With r2SCAN-D4//PBE0-D3(BJ), we obtain for the gas-phase reaction MoI3 + SiH4 → MoHI2 + SiH3I (remark: not checked against measurements) a molar enthalpy of reaction, Δ_rH_m, at 298 K of 89.6 kJ mol⁻¹. With HSE, we obtain for the (Sn_In + Li_Zn) complex in InGaZnO₄ (IGZO) (P2/m) (cation-ordered cell, minimum-energy defect configuration for every charge state) (remark: the pair may not be bound; not checked against measurements) an Ω_rel for q = +2 with E_F at the valence-band maximum of 4.1 Å³ and a relaxation volume (charge state +2, electron reservoir at the CBM) of 11.5 Å³. Calculations on the fcc Rh(111)/rocksalt TiN(001)/fcc Rh(111) heterostructure with a TiN thickness of 4 atomic planes (stacking sequence from the bottom, 16:11:16 surface-cell match, coherency strain at most 1.6%, relative azimuthal rotation of close-packed rows between neighbours 4° then 4°, twin relationship between the leads) with LAK + Landauer transport (remark: the same calculation in r2SCAN missed its lab check on sharp joins of pure metals; an idealized interface) yield a resistance–area product (RA) of 2.69 fΩ m², an average probability of electron reflection of 85.7 % and a Landauer conductance divided by cross-sectional area of 0.3187 ×10¹⁵ S/m². Calculations on the aqueous equilibrium [Pb(NH2OH)(H2O)5]²⁺ + NH2OH ⇌ [Pb(NH2OH)2(H2O)3]²⁺ + 2 H2O (ligand, in any protonation state: hydroxylamine) with ωB97M-V/SMD//B3LYP-D4 with no outer waters (remark: this method missed its lab check; the method's mean absolute error on like measurements is 8.1 log units) yield a common logarithm of the equilibrium binding constant at 25 °C of 3.0 and a ΔG°_rxn(25 °C) of -16.9 kJ mol⁻¹. With HSE06 + Boltzmann transport with a constant relaxation time, we obtain for C15 HfW₂ (Fd-3m) (DFT-r2SCAN optimised crystal structure) (remark: the same calculation in r2SCAN missed its lab check on Hall coefficients for a constant mean free path; the mean Hall coefficient's sign depends on the scattering that is assumed) an ordinary Hall coefficient for ω_cτ ≪ 1 at 295 K (R_H < 0 for electrons) of 0.580 ×10⁻¹⁰ m³/C. Calculations on the reaction Hf(NMe2)4 → C8H23HfN4* + H* (by C-H scission; Hf(NMe2)4 = tetrakis(dimethylamido)hafnium) at a full inhibitor layer of 1-hexyne (bound by BuCCH → C6H9* + ½ H2; 6.1 per nm²), less one molecule per cell, on bare Cu(111) slab (cell footprint 1.48 nm², gas pressure set to 10 Pa) with transition-state theory on r2SCAN+rVV10 (remark: not checked against measurements; a surface atom is drawn up, over an unknown barrier; from a constrained structure, not a true saddle; with estimated vibrations) yield an Arrhenius activation energy at 250 °C, relative to the adsorbed state of 3.79 eV, a log10 of the attempt frequency for reaction from the adsorbed state in s⁻¹ at 250 °C of 9.9, a base-10 logarithm of the unimolecular rate constant from the adsorbed state in s⁻¹ at 250 °C of -26.6 and a decadic logarithm of the reaction probability per incident molecule at 250 °C of -39.0. Calculations on the reaction Si-Si + H2O → Si-OH + H-Si of one molecule with one Si-Si bond in silicon-rich hydrogenated amorphous silicon nitride (SiN:H) with 13% H (modelled as Si52N56H16) (at one 2.34 Å bond picked as typical, with the attacked Si bonded to 3 N and 1 Si, and the leaving Si to 2 N and 2 Si at angles of 98°, 118° and 121° to the bond, in the product) with r2SCAN+rVV10 (remark: the glass is a bond-switching model) yield an atoms-in-molecules (AIM) charge on the Si undergoing attack of 3.13 e, a net Bader charge on the departing Si of 2.26 e, a net Bader charge on the reacting molecule's O of -1.50 e and an AIM charge on the hydrogen atom being transferred of -0.70 e. Calculations on Hf(NEtMe)4 adsorbed on α-cristobalite SiO2(101) with 4.9 Si-CH3 per nm² (molecular adsorption, coverage 0.61 nm⁻²) with HSE06-D3//r2SCAN+rVV10 (remark: not checked against measurements) yield a ΔE_ads (negative means binding) of -0.73 eV. Calculations on the ligand transfer F* + AlCl(CH3)2 → CH3* + AlFCl(CH3), which hands CH3 to a top La atom (originally bonded to 9 F) on LaF3(0001) (1.33 nm² cell) with rev-vdW-DF2//r2SCAN+rVV10 (remark: not checked against measurements) yield an energy of adsorption before the reaction step (negative if bound) of -1.62 eV, an energy of reaction between the separated reactants and the separated products of 1.03 eV, an energy change from the separated reactants to the products as adsorbed, desorption not included of 0.35 eV and an energy change on desorption of the gaseous product of 0.68 eV. Calculations on an O vacancy with 2 N in place of 2 O beside it near the interface of amorphous HfO2 on amorphous In3GaZn2O8 (0.1 Å into the amorphous HfO2 from interface 1) with HSE (remark: one site in one model; the defect moves or rebonds away from this site) yield a total spin moment in charge state +2 of 0.00 μB. With a mean-field microkinetic model on rev-vdW-DF2 (worse than guessing on published processes), we obtain for Mo thermal ALD on Mo(110) with MoO₂F₂ as the precursor and HCHO as the co-reactant (doses: 10 Pa for 2 s then 100 Pa for 10 s, with 5 s purges) (remark: this model missed its lab check; saturation is unsure, as dense layers rebuild the surface; no growth of Mo, with solid C favoured; that may be false, as this functional puts deposition too far uphill) a net Mo atom uptake per ALD cycle at 100 °C of 0.00 atoms/nm² and a net Mo atom uptake per ALD cycle at 200 °C of 0.00 atoms/nm². With a collision-limit estimate on r2SCAN-D4//PBE0-D3(BJ), we obtain for the gas-phase reaction MoO2(iPr-amd)2 → MoO2(iPr-amd) + iPr-amd (iPr-amd: N,N'-diisopropylacetamidinato) (remark: not checked against measurements) a common logarithm of an upper bound on the high-pressure-limit rate constant in s⁻¹ at 200 °C of -7.8, a common logarithm of an upper bound on the high-pressure-limit rate constant in s⁻¹ at 300 °C of -2.5 and a common logarithm of an upper bound on the high-pressure-limit rate constant in s⁻¹ at 400 °C of 1.2. With transition-state theory on r2SCAN+rVV10, we obtain for the etch step *WF3 + *F → WF4(g) (the W is an adatom, and takes F from the terrace) on W(110) with a terrace F density of 0.9 per nm² (1.13 nm² slab cell) (remark: not checked against measurements; the products lie above the transition state) a decimal logarithm of the rate constant for surmounting the barrier (s⁻¹) at T = 25 °C of -4.9, a decimal logarithm of the rate constant for surmounting the barrier (s⁻¹) at T = 250 °C of 2.8 and a decimal logarithm of the rate constant for surmounting the barrier (s⁻¹) at T = 600 °C of 6.9. With ωB97M-V/SMD//B3LYP-D4, we obtain for the aqueous-phase H₂O₂ oxidation of the Si(OH)₃-SiH₃ cluster model of Si at its Si-Si bond (1 M etchant, +2 explicit H2O, multi-step oxidation) (remark: this method missed its lab check) a gas-phase electronic component of the free-energy barrier at 25 °C of 28.7 kJ mol⁻¹, a continuum solvation contribution to the Gibbs energy of activation at 25 °C of 11.7 kJ mol⁻¹, a ZPE contribution to ΔG‡ at 25 °C of 2.5 kJ mol⁻¹, a thermal enthalpy part of the Gibbs energy barrier at 25 °C of -2.3 kJ mol⁻¹ and a contribution of the entropy of activation to ΔG‡ at 25 °C (−TΔS‡) of 54.4 kJ mol⁻¹. Calculations on the recoil ejection of F from the surface of fluorinated α-Al2O3(0001), with 15.3 bridging F per nm² (kick along the outward normal to the F atom, which has 2 F-Al bonds to the surface and is outermost, 1.37 nm² cell at 0 K) with RPBE on r2SCAN geometries (remark: not checked against measurements) yield an unrelaxed removal energy of neutral F (all atoms fixed) of 7.18 eV. Calculations on an adsorbed Rh monomer on the clean (0001) surface of beta-Si₃N₄ with GGA-PBEsol (remark: the same calculation in r2SCAN+rVV10 missed its lab check on barriers; the surface is metastable, as it has a lower form) yield an E_a for hopping along the fast-diffusion direction of 2.365 eV. With transition-state theory on r2SCAN+rVV10, we obtain for the reaction SiHCl3(g) → SiHCl2* + Cl* (dissociative adsorption) at the two atoms of one dimer (bare Si and bare Si) on H-passivated Si(001)-2×1, except at the reaction site, with a single P atom in the closest non-bonded top-layer site of the same type (P without H, 2.36 nm² supercell) (remark: this method missed its lab check on barriers) a log rate (base 10, s⁻¹ per free site) with the gas at 1 Torr as the initial state, at 400 °C of 2.0, a log rate (base 10, s⁻¹ per free site) with the gas at 1 Torr as the initial state, at 600 °C of 1.9, a log rate (base 10, s⁻¹ per free site) with the gas at 1 Torr as the initial state, at 800 °C of 1.9, a log rate (base 10, s⁻¹ per free site) with the gas at 1 Torr as the initial state, at 1000 °C of 1.9, a log10 k (s⁻¹) for barrier crossing from the adsorbed state, 400 °C of 10.5 and a log10 k (s⁻¹) for barrier crossing from the adsorbed state, 600 °C of 10.8. With PBE0-D3(BJ)//ωB97X-D3(BJ), we obtain for the gas-phase dissociative ionization e⁻ + AlMe2(PH3) → AlMe(PH3)⁺ + CH3 + 2 e⁻ (remark: not checked against measurements) a 0 K thermochemical threshold energy of 8.78 eV. Calculations on the reaction Al* + F* + CH3OH(g) → Al(OCH3)* + HF(g) at a top Al atom (originally bonded to 4 F and 2 O) on amorphous AlOF (a-AlOF) (rebuilt surface, 1.39 nm² simulation cell) with ωB97M-V//r2SCAN+rVV10 (remark: not checked against measurements; one site of one small amorphous model) yield a reaction energy for uptake of the ligand of 0.03 eV. Calculations on Li on Al's site in wurtzite AlN (P63mc) (in its lowest form at each charge) with HSE (remark: not checked against measurements) yield a lowest principal value of the force dipole tensor at defect charge q = 0 (positive when it dilates the crystal) of 3.6 eV, a second-largest principal component of the elastic dipole tensor for charge state 0 (positive if the defect expands the lattice) of 5.5 eV and a largest principal value of the elastic dipole tensor in charge state 0 (positive for lattice expansion) of 8.7 eV. Calculations on InP (F-43m) with Cd on 1.56% of the In sites (3.1×10²⁰ cm⁻³) (periodic array of neutral dopants, at the undoped r2SCAN+rVV10 lattice, no spin-orbit coupling) with TASK on r2SCAN geometries (remark: not checked against measurements) yield a rigid-band Fermi energy measured downward from the valence band edge of the dopant-free host at matched hole density of 0.116 eV and a rigid-band density of states at the Fermi level of the undoped host at the same hole concentration of 4e+21 per eV per cm³. With r2SCAN + Landauer transport, we obtain for the (31-42) twin boundary in WC-type MoP (remark: this method missed its lab check on pure metals' clean boundaries) a resistance–area product (RA) of 2.13 fΩ m², an average probability of electron reflection of 57.8 % and a Landauer conductance divided by cross-sectional area of 0.2710 ×10¹⁵ S/m². With ωB97M-V//ωB97X-D3(BJ), we obtain for gaseous Si(NHSiMe3) (name: (trimethylsilylamido)silicon) a ground-state 2S + 1 value of 2. Calculations on formation of cyclo[C(CC)CHCHCHCHCH]* and H* from cyclo[C(CHC)CHCHCHCHCH]* on the Ru(10-15) facet with harmonic transition-state theory on RPBE//rev-vdW-DF2 yield a log10 k_fwd (s⁻¹) at 200 °C of 4.8, a log10 k_fwd (s⁻¹) at 300 °C of 6.3, a log10 k_fwd (s⁻¹) at 400 °C of 7.4 and a log10 of the reverse rate constant in s⁻¹ at 300 °C, per site at unit coverages of 6.5. Calculations on the reaction of Ir(CH₂CHCH₂)₃ vapor with 9 equiv of HCOOH gas yielding solid iridium, 18 equiv of CO gas and 33/2 equiv of H₂ gas with ωB97M-V with measured sublimation enthalpies (remark: this method missed its lab check) yield a 298 K reaction enthalpy of 13.06 eV. With HSE06 on r2SCAN+rVV10 geometries, we obtain for a vacuum-separated Hf₀.₅Zr₀.₅O₂ (001) slab containing 6 cation planes and constructed from the non-centrosymmetric orthorhombic structure (space group Pca2_1) (polar axis along c, alternating Hf and Zr planes, 4 H₂O adsorbed on each surface and 1 H⁺ transferred from the positive to the negative surface per 26 Å² cell) (remark: not checked against measurements; some molecules are loosely bound and turn easily; sensitive to the arrangement of H; the k-mesh can miss a band edge) a χ (bulk CBM, P⁺ surface) of 1.65 eV and an electron affinity from the bulk CBM at the negative polar surface of 1.70 eV. Calculations on a vacancy on the As sublattice of zinc-blende aluminum arsenide (F-43m) (q = +1, defect density 1×10²⁰ cm⁻³, without phonon-carrier scattering) with HSE06 (partly with r2SCAN force constants) + T-matrix and Boltzmann transport (remark: the same calculation in r2SCAN missed its lab check on dopants that give free carriers; the defect's scattering is probably a little low; a lower structure may have been missed; this charge state may not be the stable one; rough, as an atom is too loosely held to be harmonic) yield a κ_ph at T = 200 K of 23.8 W m-1 K-1, a κ_ph at T = 400 K of 17.5 W m-1 K-1 and a κ_ph at T = 600 K of 14.0 W m-1 K-1. Calculations on the reaction MoF₂Cl₃⁺(g) → MoFCl₃(g) + F⁺(g) with ωB97M-V//ωB97X-D3(BJ) (remark: not checked against measurements) yield a reaction energy for dissociation at 0 K of 11.28 eV. Calculations on Nb-doped InGaZnO₄ (R3m, 11.1% of Zn sites substituted, 1.4×10²¹ cm⁻³) (crystal with separate Ga and Zn layers, neutral dopants in a periodic supercell, undoped r2SCAN lattice parameters, without SOC) with LAK on r2SCAN geometries (remark: not checked against measurements) yield an E_F − E_C (rigid-band approximation, undoped host at the same electron concentration) of 1.309 eV and a Fermi-level DOS of the undoped crystal in the rigid-band approximation (RBA) at the same electron density n of 2.1e+21 per eV per cm³. Calculations on the reaction [C4H9S]* + HfCl4 → Cl* + [C4H9S]HfCl3 at a full inhibitor layer of butanethiol (bound by BuSH → C4H9S* + ½ H2; 5.6 per nm²) on bare TiN(100) slab (cell footprint 1.78 nm², gas pressure set to 10 Pa) with transition-state theory on optB88-vdW//r2SCAN+rVV10 (remark: not checked against measurements; from a constrained structure, not a true saddle; the reference layer relaxed to a lower form; the top may be a constrained point on the way into the layer; with estimated vibrations) yield a base-10 logarithm of the unimolecular rate constant from the adsorbed state in s⁻¹ at 250 °C of -14.7. Calculations on a Ga atom (bonded to 4 O; 3.22 Å from the defect) at an O vacancy (charge +2; the missing O was bonded to 2 Ga and 1 Zn; nearest metals Zn at 2.6 Å, Ga at 3.0 Å, Zn at 3.1 Å, Ga at 3.1 Å and In at 3.1 Å) in amorphous In-Ga-Zn oxide (In:Ga:Zn = 1:1:4) with LAK on r2SCAN geometries (remark: such values missed their lab check; a learned potential made the glass; includes a lasting rearrangement of the glass; the sign means little, as η is near 1) yield a C_Q (e²qQ/h) of ⁷¹Ga of -10.5 MHz. With transition-state theory on r2SCAN+rVV10, we obtain for the reaction GeH4(g) → GeH3* + H* (dissociative adsorption) at the two atoms of one dimer (bare Si and bare Si) on adsorbate-free Si-terminated Ge(001) surface with 2×1 periodicity (in-plane supercell area 2.56 nm²) (remark: this method missed its lab check on barriers) a log rate (base 10, s⁻¹ per free site) with the gas at 1 Torr as the initial state, at 300 °C of 3.6, a log rate (base 10, s⁻¹ per free site) with the gas at 1 Torr as the initial state, at 400 °C of 3.5, a log rate (base 10, s⁻¹ per free site) with the gas at 1 Torr as the initial state, at 500 °C of 3.5, a log10 k (s⁻¹) for barrier crossing from the adsorbed state, 300 °C of 9.6, a log10 k (s⁻¹) for barrier crossing from the adsorbed state, 400 °C of 9.9 and a log10 k (s⁻¹) for barrier crossing from the adsorbed state, 500 °C of 10.2.